Formula  System  Method  Remark  Minimum S-Ru distance from the solute [Å]  Minimum S-Al distance from the solute [Å]  Minimum S-O distance from the solute [Å]  Q_Bader(S solute) [e]  Sulfur solute atomic volume from Voronoi analysis [Å^3]
sulfur substituted for ruthenium at the coincidence interface of RuAl(110) and oxygen-terminated alpha-quartz SiO2(0001)  most stable site, one solute atom per 1.26 nm², matched at 10:6 surface cells, rotated by 0°, SiO2 strained by 1.1% and -1%  DFT (r2SCAN)  an idealized interface, with no sites tried inside the SiO2; the partner has distorted; may not be fully relaxed; the host has moments that may be an artifact; the interface was relaxed in a higher electronic state  2.26  2.45  2.79  -1.00  16.5